Relaxed structures from a DFT study of interstitial C near the interface of SiO2 on 4H-SiC(1-100)

They can include metastable forms and reference structures, such as a clean host or a free molecule. Learned potentials proposed many of the starting structures, and made any amorphous part.

A periodic cell (C81H4O69Si112, charge -2), relaxed in r2SCAN:
266
Lattice="12.3112 0 0 0 10.0772 0 -0.1149 0.7693 25.09" pbc="T T T"
C 4.673 7.427 0.037
Si 7.707 5.148 0.21
C 1.57 7.174 0.215
H 3.06 10.05 0.211
Si 10.81 5.127 0.343
Si 1.632 5.255 0.314
C 10.79 7.022 0.342
C 7.822 7.078 0.281
Si 6.227 7.775 1.049
C 0.046 4.532 1.146
C 6.16 4.541 1.087
Si 0.032 7.738 1.146
Si 3.115 7.765 1.118
Si 0.033 2.653 1.177
Si 6.162 2.71 1.203
Si 9.239 2.698 1.246
Si 3.036 2.799 1.172
C 9.243 4.534 1.157
Si 9.277 7.76 1.207
C 3.076 9.635 1.228
C 12.276 9.618 1.2
C 6.204 9.666 1.151
C 9.244 9.653 1.197
C 2.997 4.59 1.259
Si 4.631 0.211 2.027
C 4.594 2.094 2.033
Si 1.529 0.186 2.059
Si 7.707 0.186 2.091
Si 10.772 0.183 2.102
C 1.541 2.052 2.081
C 7.699 2.068 2.103
C 10.792 2.073 2.097
Si 6.1 5.213 2.828
Si 0.025 5.182 2.928
Si 3.079 5.215 2.906
Si 9.224 5.203 2.916
C 0.014 7.089 2.927
C 3.092 7.124 2.916
C 6.172 7.118 2.858
C 9.253 7.103 2.962
Si 1.539 2.707 3.83
Si 4.602 2.712 3.801
Si 7.691 2.709 3.838
Si 10.783 2.699 3.845
C 4.612 4.594 3.827
C 7.668 4.596 3.798
C 10.772 4.585 3.829
Si 1.555 7.728 3.81
Si 4.632 7.74 3.774
Si 7.694 7.723 3.8
Si 10.793 7.721 3.828
C 1.532 9.616 3.841
C 4.63 9.631 3.815
C 1.535 4.592 3.88
C 7.702 9.612 3.853
C 10.775 9.611 3.865
Si 0.005 0.177 4.726
Si 3.081 0.178 4.695
Si 6.157 0.182 4.703
Si 9.237 0.175 4.729
C 0 2.072 4.74
C 3.075 2.073 4.717
C 6.149 2.074 4.705
C 9.238 2.074 4.736
Si 1.53 5.216 5.621
Si 4.614 5.219 5.576
Si 7.685 5.219 5.571
Si 10.773 5.217 5.595
C 1.54 7.112 5.616
C 4.627 7.118 5.581
C 7.698 7.112 5.594
C 10.783 7.109 5.616
Si -0.007 2.703 6.494
Si 3.072 2.701 6.472
Si 6.154 2.701 6.458
Si 9.24 2.702 6.495
C -0.018 4.59 6.524
C 3.081 4.59 6.511
C 6.15 4.588 6.475
C 9.233 4.591 6.488
Si 0.003 7.735 6.5
Si 3.088 7.735 6.476
Si 6.162 7.738 6.466
Si 9.239 7.736 6.481
C -0.001 9.623 6.51
C 3.077 9.624 6.487
C 6.162 9.626 6.487
C 9.242 9.625 6.509
C 4.619 2.073 7.339
C 1.527 2.074 7.373
C 7.693 2.075 7.366
C 10.777 2.083 7.414
Si 1.538 10.257 7.372
Si 4.619 10.255 7.35
Si 7.7 10.259 7.367
Si 10.779 10.261 7.393
Si 6.151 5.22 8.231
C 6.172 7.112 8.249
Si -0.024 5.221 8.288
Si 3.082 5.218 8.28
Si 9.235 5.223 8.26
C -0.009 7.114 8.298
C 3.089 7.113 8.277
C 9.239 7.117 8.271
Si 1.516 2.695 9.13
Si 4.622 2.701 9.082
Si 7.691 2.704 9.124
C 7.683 4.592 9.109
Si 4.649 7.728 9.138
Si 7.703 7.744 9.146
C 4.625 9.612 9.127
C 7.706 9.63 9.149
Si 10.776 2.711 9.19
C 1.518 4.585 9.161
C 4.637 4.59 9.177
C 10.75 4.602 9.225
Si 1.542 7.739 9.153
Si 10.758 7.745 9.18
C 1.531 9.626 9.161
C 10.782 9.634 9.179
C 3.082 2.045 9.925
C 6.136 2.067 9.972
C 9.221 2.078 10.034
Si 3.09 10.224 10.006
Si 6.155 10.26 9.994
Si 9.241 10.271 10.042
C 0.012 2.095 10.116
Si 0.004 10.268 10.076
Si 1.512 5.233 10.917
Si 7.673 5.232 10.851
C 1.547 7.124 10.94
C 4.69 7.111 10.933
C 7.707 7.131 10.938
Si 4.675 5.217 10.981
Si 10.741 5.256 11.023
C 10.739 7.148 10.996
Si 3.065 2.699 11.617
Si 6.093 2.674 11.719
Si 9.234 2.686 11.801
C 3.062 4.587 11.753
C 9.144 4.563 11.793
Si 3.138 7.696 11.777
Si -0.003 7.761 11.809
Si 6.199 7.798 11.826
C 3.101 9.567 11.796
C 6.163 9.672 11.768
C 9.244 9.691 11.833
Si 0.01 2.753 11.925
C 6.231 4.547 11.87
C -0.017 4.647 11.926
Si 9.203 7.814 11.867
C 0.006 9.624 11.873
C 1.636 2.051 12.648
C 4.541 2.088 12.607
C 7.628 2.113 12.642
C 10.761 2.084 12.719
Si 1.59 10.225 12.672
Si 4.616 10.274 12.657
Si 7.675 10.325 12.672
Si 10.786 10.287 12.771
O 8.715 4.936 13.169
O 3.311 6.927 13.236
O -0.046 7.102 13.315
Si 7.169 4.442 13.537
Si 3.015 5.336 13.453
O 6.408 7.483 13.456
O 9.003 7.554 13.5
Si 0.109 5.501 13.604
H 10.696 2.464 13.748
O 7.328 2.828 13.899
O 2.142 2.515 13.956
Si 3.784 2.773 14.137
H 4.649 9.816 14.063
O 1.588 5.25 14.198
O 1.727 9.726 14.205
O 7.637 9.71 14.186
O 4.022 4.403 14.336
Si 7.683 8.079 14.323
O 10.841 9.801 14.333
O 11.402 5.057 14.769
O 6.651 5.107 14.883
O 4.205 2.095 15.517
O 2.818 7.779 15.724
Si 1.774 9.024 15.651
O 7.677 7.79 15.909
Si 11.209 9.41 15.863
O 0.258 8.522 15.954
Si 11.309 4.697 16.343
Si 6.095 5.187 16.398
O 5.079 6.453 16.443
O 10.966 3.119 16.465
O 9.985 8.67 16.571
O 11.535 0.645 16.72
O 2.282 10.147 16.714
Si 3.988 7.56 16.84
Si 4.162 2.865 16.946
O 5.436 3.832 16.988
O 10.087 5.522 16.975
O 2.894 3.854 17.11
O 0.41 4.945 17.134
O 4.612 9.062 17.126
Si 8.529 8.368 17.206
O 7.391 5.3 17.302
Si 11.635 2.036 17.468
Si 3.554 10.179 17.733
O 0.859 2.448 17.764
O 7.802 9.688 17.842
Si 1.476 3.945 17.871
O 4.144 1.598 17.962
Si 8.81 5.569 17.978
O 3.225 7.119 18.198
O 8.697 7.175 18.319
O 10.904 2.043 18.891
O 9.003 4.363 19.047
O 3.073 9.612 19.168
O 1.744 4.365 19.4
Si 7.972 10.267 19.391
O 7.843 1.849 19.608
Si 3.236 8.032 19.55
O 9.514 9.777 19.612
Si 8.493 3.301 20.214
O 4.698 7.838 20.171
O 6.887 9.436 20.289
O 1.953 7.589 20.381
O 11.58 8.12 20.42
Si 11.138 2.116 20.5
Si 10.557 9.35 20.778
O 0.037 3.079 20.898
Si 1.095 4.292 20.895
O 6.921 6.822 21.038
Si 6.061 8.183 20.984
O 11.432 10.697 21.048
O 9.769 2.757 21.063
O 0.328 5.713 21.119
Si 0.535 7.324 21.107
O 7.663 4.285 21.196
O 2.234 3.898 21.973
O 9.542 8.99 21.963
Si 7.628 5.719 22.077
O 9.134 6.432 22.311
O 5.545 8.603 22.442
O 0.664 7.912 22.583
O 2.965 9.097 23.031
Si 9.3 7.861 23.082
O 4.256 4.737 23.427
Si 2.72 4.273 23.49
Si 4.509 9.181 23.53
Si 1.475 8.812 23.638
C 6.944 5.534 23.681
O 0.787 10.308 23.685
O 4.979 10.744 23.657
O 10.527 0.847 23.897
O 7.687 0.929 23.867
O 1.627 5.419 23.88
H 10.706 5.476 24.02
O 10.634 8.075 24.001
O 8.004 8.292 23.984
Si 5.31 5.599 24.351
O 4.376 6.968 24.396
Si 12.013 1.032 24.582
Si 6.215 1.183 24.561
Si 9.111 1.201 24.617
O 2.72 3.113 24.656
O -0.089 2.649 24.786
O 6.039 2.768 24.813
O 9.147 2.818 24.84

A periodic cell (C81H4O69Si112, charge -1, net moment 1 μB), relaxed in r2SCAN:
266
Lattice="12.3112 0 0 0 10.0772 0 -0.1149 0.7693 25.09" pbc="T T T"
C 4.657 7.415 0.051
Si 7.697 5.159 0.21
C 1.569 7.188 0.208
H 3.06 10.053 0.203
Si 10.803 5.136 0.337
Si 1.587 5.292 0.263
C 10.789 7.028 0.342
C 7.821 7.083 0.282
C 0.058 4.538 1.146
C 6.138 4.534 1.094
Si 0.024 7.749 1.148
Si 3.108 7.795 1.118
Si 6.225 7.771 1.054
C 6.204 9.662 1.148
Si 0.027 2.654 1.171
Si 3.042 2.714 1.16
Si 6.169 2.702 1.199
Si 9.238 2.698 1.241
C 9.24 4.536 1.154
Si 9.276 7.765 1.21
C 12.277 9.628 1.195
C 3.073 9.652 1.226
C 9.245 9.657 1.192
C 2.896 4.546 1.312
Si 4.64 0.202 2.031
C 4.598 2.088 2.03
Si 1.524 0.185 2.063
Si 7.71 0.183 2.091
Si 10.77 0.187 2.101
C 1.539 2.061 2.081
C 7.7 2.067 2.1
C 10.795 2.079 2.092
Si 6.113 5.215 2.838
Si 0.019 5.194 2.931
Si 9.225 5.208 2.918
C 0.017 7.096 2.924
C 3.1 7.13 2.908
C 6.177 7.118 2.86
Si 3.083 5.24 2.977
C 9.256 7.106 2.961
Si 1.54 2.702 3.84
Si 4.604 2.708 3.809
Si 7.695 2.709 3.838
Si 10.783 2.702 3.845
C 4.618 4.596 3.83
C 7.672 4.597 3.798
C 10.775 4.588 3.824
Si 1.553 7.735 3.814
Si 4.644 7.746 3.782
Si 7.699 7.726 3.806
Si 10.792 7.726 3.833
C 1.535 9.621 3.838
C 4.633 9.634 3.814
C 1.534 4.592 3.872
C 7.705 9.615 3.85
C 10.777 9.617 3.861
Si 0.005 0.178 4.731
Si 3.085 0.179 4.701
Si 6.162 0.183 4.708
Si 9.239 0.178 4.732
C 0.003 2.075 4.736
C 3.077 2.075 4.716
C 6.15 2.077 4.702
C 9.241 2.077 4.733
Si 1.533 5.222 5.631
Si 4.622 5.224 5.591
Si 7.69 5.222 5.576
Si 10.775 5.221 5.597
C 1.545 7.115 5.61
C 4.63 7.12 5.579
C 7.701 7.114 5.593
C 10.786 7.112 5.614
Si -0.005 2.704 6.498
Si 3.075 2.703 6.48
Si 6.158 2.702 6.463
Si 9.243 2.704 6.497
C -0.014 4.593 6.517
C 3.084 4.593 6.509
C 6.154 4.589 6.474
C 9.237 4.593 6.486
Si 0.004 7.739 6.504
Si 3.092 7.738 6.482
Si 6.167 7.741 6.471
Si 9.241 7.739 6.486
C 0.002 9.626 6.508
C 3.08 9.627 6.486
C 6.165 9.629 6.485
C 9.245 9.628 6.507
C 4.622 2.075 7.338
C 1.529 2.077 7.371
C 7.696 2.078 7.364
C 10.78 2.085 7.411
Si 1.54 10.26 7.377
Si 4.622 10.257 7.355
Si 7.703 10.261 7.371
Si 10.781 10.264 7.397
Si 6.154 5.222 8.237
C 6.174 7.115 8.247
Si -0.021 5.224 8.291
Si 3.085 5.221 8.287
Si 9.238 5.226 8.263
C -0.006 7.117 8.295
C 3.091 7.115 8.275
C 9.242 7.12 8.269
Si 1.518 2.697 9.135
Si 4.625 2.703 9.086
Si 7.693 2.707 9.128
C 7.686 4.594 9.107
Si 4.652 7.73 9.142
Si 7.705 7.746 9.149
C 4.627 9.614 9.126
C 7.709 9.632 9.147
Si 10.779 2.713 9.193
C 1.52 4.587 9.159
C 4.64 4.592 9.176
C 10.754 4.604 9.221
Si 1.545 7.742 9.156
Si 10.761 7.747 9.183
C 1.533 9.628 9.159
C 10.784 9.636 9.178
C 3.084 2.047 9.924
C 6.139 2.069 9.97
C 9.224 2.08 10.033
Si 3.092 10.226 10.01
Si 6.158 10.262 9.998
Si 9.243 10.273 10.045
C 0.014 2.097 10.114
Si 0.006 10.27 10.079
Si 1.514 5.235 10.92
Si 7.675 5.234 10.853
C 1.549 7.126 10.938
C 4.692 7.112 10.932
C 7.709 7.132 10.936
Si 4.677 5.219 10.986
Si 10.744 5.258 11.025
C 10.741 7.15 10.995
Si 3.067 2.701 11.619
Si 6.095 2.675 11.722
Si 9.236 2.687 11.804
C 3.063 4.588 11.752
C 9.147 4.564 11.791
Si 3.139 7.697 11.779
Si -0.001 7.764 11.81
Si 6.201 7.799 11.828
C 3.103 9.569 11.797
C 6.164 9.674 11.767
C 9.245 9.693 11.832
Si 0.012 2.755 11.928
C 6.233 4.549 11.869
C -0.015 4.649 11.925
Si 9.204 7.816 11.87
C 0.007 9.626 11.872
C 1.638 2.053 12.648
C 4.543 2.089 12.606
C 7.631 2.115 12.642
C 10.763 2.085 12.719
Si 1.59 10.226 12.675
Si 4.618 10.275 12.659
Si 7.676 10.326 12.674
Si 10.787 10.289 12.773
O 8.718 4.938 13.166
O 3.312 6.927 13.236
O -0.043 7.105 13.313
Si 7.172 4.445 13.539
Si 3.016 5.337 13.456
O 6.408 7.483 13.455
O 9.002 7.555 13.5
Si 0.109 5.504 13.606
H 10.697 2.466 13.748
O 7.33 2.829 13.897
O 2.143 2.517 13.954
Si 3.786 2.774 14.139
H 4.65 9.815 14.064
O 1.588 5.25 14.198
O 1.725 9.725 14.206
O 7.638 9.71 14.187
O 4.025 4.403 14.335
Si 7.683 8.079 14.325
O 10.837 9.798 14.332
O 11.396 5.061 14.765
O 6.655 5.11 14.885
O 4.205 2.091 15.516
O 2.81 7.775 15.724
Si 1.766 9.02 15.652
O 7.674 7.79 15.911
Si 11.203 9.409 15.864
O 0.251 8.519 15.952
Si 11.303 4.699 16.339
Si 6.091 5.186 16.398
O 5.072 6.449 16.441
O 10.962 3.12 16.46
O 9.975 8.681 16.578
O 11.536 0.646 16.716
O 2.275 10.143 16.716
Si 3.982 7.557 16.837
Si 4.162 2.863 16.944
O 5.437 3.828 16.986
O 10.081 5.52 16.977
O 2.895 3.856 17.103
O 0.407 4.948 17.126
O 4.606 9.059 17.126
Si 8.522 8.367 17.21
O 7.383 5.304 17.308
Si 11.634 2.038 17.46
Si 3.55 10.178 17.731
O 0.857 2.45 17.758
Si 1.474 3.946 17.856
O 7.784 9.68 17.856
O 4.138 1.597 17.962
Si 8.804 5.57 17.978
O 3.22 7.116 18.198
O 8.695 7.176 18.323
O 10.903 2.044 18.886
O 8.992 4.366 19.055
O 3.073 9.612 19.17
O 1.738 4.368 19.388
Si 7.961 10.266 19.398
Si 3.235 8.033 19.544
O 7.833 1.847 19.618
O 9.505 9.779 19.616
Si 8.492 3.296 20.214
O 4.696 7.835 20.172
O 6.883 9.439 20.317
O 1.956 7.592 20.39
O 11.577 8.118 20.422
Si 11.136 2.114 20.492
Si 10.554 9.352 20.771
O 0.033 3.076 20.902
Si 1.087 4.289 20.875
O 6.929 6.816 21.032
Si 6.059 8.173 20.981
O 11.433 10.696 21.045
O 9.768 2.752 21.062
O 0.332 5.711 21.127
Si 0.534 7.323 21.099
O 7.67 4.277 21.215
O 2.234 3.888 21.956
O 9.544 8.994 21.966
Si 7.635 5.718 22.066
O 9.136 6.43 22.327
O 5.534 8.538 22.461
O 0.659 7.905 22.585
O 2.966 9.089 23.031
Si 9.301 7.868 23.079
O 4.253 4.73 23.439
Si 2.72 4.257 23.458
Si 4.51 9.162 23.526
Si 1.469 8.821 23.619
C 6.94 5.553 23.676
O 0.794 10.318 23.68
O 4.986 10.72 23.654
O 7.689 0.929 23.863
O 10.531 0.855 23.894
O 1.648 5.418 23.868
H 10.719 5.479 24.016
O 10.635 8.083 24.003
O 8.005 8.295 23.988
Si 5.318 5.597 24.338
O 4.296 6.903 24.517
Si 12.014 1.039 24.572
Si 6.219 1.175 24.555
Si 9.113 1.204 24.611
O 2.729 3.107 24.641
O -0.078 2.658 24.78
O 6.031 2.761 24.808
O 9.146 2.822 24.835

A periodic cell (C81H4O69Si112, charge -2), relaxed in r2SCAN:
266
Lattice="12.3112 0 0 0 10.0772 0 -0.1149 0.7693 25.09" pbc="T T T"
Si 7.624 5.178 0.198
Si 4.543 5.286 0.194
C 7.761 7.084 0.203
C 1.486 7.176 0.247
C 4.604 7.187 0.177
H 3.036 10.021 0.183
Si 1.488 5.287 0.325
Si 10.754 5.147 0.36
C 10.745 7.039 0.382
Si 6.135 2.613 1.047
C 6.088 4.573 1.04
Si 6.166 7.823 1.048
Si 3.048 2.78 1.123
C 9.161 4.549 1.135
Si 3.056 7.763 1.143
C 6.16 9.702 1.142
Si 12.304 2.649 1.167
Si 9.198 2.702 1.242
C -0.005 4.535 1.177
C 3.043 4.674 1.191
Si 9.213 7.769 1.205
Si 12.283 7.761 1.198
C 3.038 9.626 1.206
C 12.236 9.638 1.203
C 9.202 9.656 1.193
Si 1.505 0.194 2.049
Si 4.601 0.202 2.018
C 1.541 2.089 2.029
C 4.561 2.093 1.987
Si 7.657 0.191 2.083
Si 10.724 0.188 2.109
C 7.67 2.079 2.085
C 10.758 2.083 2.081
C 6.151 7.125 2.849
Si 6.123 5.207 2.855
Si 9.184 5.22 2.924
C 3.055 7.14 2.927
Si 12.291 5.2 2.954
Si 3.054 5.253 2.956
C 9.21 7.114 2.953
C 12.288 7.102 2.951
Si 1.524 2.712 3.821
Si 4.595 2.712 3.772
Si 7.655 2.71 3.824
Si 10.749 2.706 3.843
C 1.519 4.6 3.843
C 4.598 4.602 3.8
C 7.652 4.598 3.801
C 10.735 4.594 3.821
Si 7.66 7.744 3.811
Si 10.749 7.737 3.842
Si 1.516 7.751 3.83
Si 4.613 7.758 3.784
C 1.502 9.639 3.828
C 4.596 9.644 3.809
C 7.673 9.627 3.847
C 10.74 9.625 3.864
Si 3.055 0.193 4.698
Si 6.13 0.188 4.707
Si 9.202 0.191 4.737
Si 12.285 0.189 4.731
C -0.02 2.086 4.715
C 3.059 2.088 4.695
C 6.12 2.081 4.689
C 9.21 2.085 4.727
Si 1.513 5.225 5.617
Si 4.592 5.231 5.578
Si 7.664 5.227 5.582
Si 10.738 5.231 5.601
C 1.512 7.123 5.614
C 4.6 7.126 5.573
C 7.669 7.121 5.594
C 10.747 7.12 5.614
Si -0.026 2.712 6.486
Si 3.046 2.713 6.468
Si 6.129 2.706 6.454
Si 9.212 2.71 6.498
C 3.06 4.601 6.494
C 6.124 4.595 6.466
C 9.208 4.598 6.486
C 12.272 4.601 6.502
Si 3.064 7.747 6.484
Si 9.208 7.75 6.495
Si 12.28 7.749 6.505
Si 6.133 7.751 6.474
C -0.027 9.635 6.504
C 3.049 9.636 6.482
C 6.133 9.635 6.483
C 9.215 9.636 6.509
C 4.593 2.082 7.33
C 1.502 2.083 7.364
C 7.666 2.082 7.359
C 10.756 2.092 7.404
Si 1.51 10.266 7.376
Si 4.593 10.261 7.355
Si 7.671 10.266 7.37
Si 10.753 10.268 7.398
Si 6.123 5.231 8.236
Si 3.063 5.224 8.276
Si 9.215 5.229 8.262
Si 12.261 5.234 8.284
C -0.036 7.124 8.294
C 3.063 7.121 8.273
C 6.147 7.121 8.25
C 9.213 7.124 8.274
Si 1.495 2.703 9.128
Si 4.594 2.712 9.082
Si 7.67 2.712 9.122
C 7.658 4.6 9.101
Si 4.623 7.738 9.138
C 4.601 9.622 9.128
Si 10.753 2.72 9.19
C 1.494 4.594 9.152
C 4.612 4.598 9.172
C 10.732 4.61 9.218
Si 1.517 7.749 9.151
Si 7.678 7.754 9.151
Si 10.732 7.757 9.181
C 1.506 9.634 9.165
C 7.685 9.638 9.152
C 10.762 9.645 9.184
C 3.055 2.05 9.92
C 6.114 2.076 9.965
C 9.2 2.084 10.03
Si 3.065 10.232 10.015
Si 6.136 10.27 9.999
C -0.009 2.106 10.116
Si -0.016 10.28 10.089
Si 9.22 10.279 10.053
Si 7.647 5.242 10.842
Si 1.485 5.242 10.913
C 1.523 7.133 10.936
C 4.667 7.117 10.935
C 7.685 7.14 10.945
Si 4.652 5.221 10.977
Si 10.722 5.261 11.017
C 10.717 7.155 11.001
Si 3.042 2.705 11.611
Si 6.067 2.683 11.711
Si 9.212 2.692 11.796
C 3.035 4.594 11.75
C 9.123 4.569 11.781
Si 3.114 7.702 11.778
Si -0.025 7.77 11.811
Si 6.176 7.806 11.833
C 3.081 9.571 11.806
C 6.142 9.678 11.773
C 9.226 9.696 11.847
Si -0.012 2.758 11.926
C 6.21 4.556 11.866
C -0.041 4.654 11.932
Si 9.182 7.821 11.879
C -0.015 9.63 11.893
C 4.518 2.094 12.6
C 7.604 2.121 12.635
C 1.614 2.053 12.651
C 10.737 2.092 12.723
Si 1.571 10.229 12.684
Si 4.597 10.28 12.657
Si 7.652 10.334 12.671
Si 10.764 10.296 12.788
O 8.7 4.949 13.159
O 3.279 6.93 13.241
O -0.061 7.112 13.321
Si 7.155 4.451 13.52
Si 2.987 5.337 13.45
O 6.389 7.501 13.472
O 8.985 7.568 13.522
Si 0.088 5.511 13.607
H 10.669 2.482 13.748
O 7.312 2.841 13.896
O 2.123 2.524 13.961
Si 3.766 2.779 14.123
H 4.638 9.833 14.069
O 1.563 5.248 14.209
O 1.723 9.732 14.229
O 7.62 9.73 14.197
O 4.002 4.408 14.336
Si 7.663 8.101 14.336
O 10.823 9.84 14.374
O 11.38 5.099 14.796
O 6.651 5.126 14.871
O 4.199 2.087 15.498
Si 1.758 9.013 15.665
O 2.79 7.754 15.755
O 7.654 7.822 15.936
Si 11.187 9.422 15.894
O 0.235 8.529 15.975
Si 11.325 4.697 16.356
Si 6.105 5.175 16.382
O 11.011 3.11 16.455
O 5.075 6.429 16.459
O 9.958 8.69 16.618
O 11.519 0.628 16.807
Si 3.988 7.545 16.839
O 2.274 10.111 16.759
Si 4.188 2.856 16.919
O 5.478 3.802 16.97
O 2.947 3.881 17.091
O 0.437 4.948 17.132
O 10.112 5.471 17.073
O 4.622 9.047 17.103
Si 8.504 8.364 17.244
O 7.408 5.288 17.287
Si 11.693 2.05 17.47
O 0.932 2.444 17.711
Si 3.58 10.167 17.729
Si 1.524 3.95 17.833
O 4.159 1.593 17.944
Si 8.796 5.547 18.015
O 7.771 9.649 17.966
O 3.261 7.119 18.23
O 8.679 7.156 18.351
O 11.028 2.162 18.929
O 8.909 4.368 19.14
O 3.177 9.61 19.199
O 1.795 4.364 19.366
Si 8.012 10.223 19.505
Si 3.332 8.031 19.573
O 9.588 9.817 19.621
O 7.888 1.809 19.766
O 4.814 7.802 20.161
Si 8.559 3.266 20.318
O 11.692 8.186 20.328
Si 11.278 2.178 20.533
O 2.073 7.615 20.468
O 7.007 9.339 20.474
Si 10.672 9.397 20.745
Si 1.191 4.372 20.87
O 11.547 0.661 21.035
O 0.194 3.106 21.002
O 0.353 5.76 21.033
O 9.9 2.797 21.101
Si 0.595 7.364 21.07
Si 6.103 8.096 21.095
O 6.935 6.706 21.242
O 7.803 4.226 21.415
O 2.413 4.195 21.931
O 9.685 9.002 21.946
Si 7.814 5.683 22.164
O 9.254 6.461 22.329
O 4.994 3.246 22.363
O 5.485 8.368 22.548
O 0.591 7.906 22.573
C 5.743 2.47 22.789
Si 9.385 7.918 23.078
O 2.921 8.909 23.108
Si 2.768 4.527 23.484
O 7.337 5.474 23.707
Si 1.396 8.779 23.661
Si 4.454 8.916 23.655
O 0.757 10.295 23.689
O 4.085 5.478 23.755
O 4.883 10.463 23.839
O 7.628 0.948 23.921
O 10.483 0.876 23.901
O 1.463 5.418 23.911
O 8.005 8.257 23.895
H 10.696 5.51 24.035
O 10.662 8.137 24.052
Si 6.085 1.36 24.474
Si 11.973 1.032 24.578
Si 9.055 1.219 24.628
O 2.893 3.276 24.553
O -0.085 2.651 24.771
O 9.106 2.849 24.822
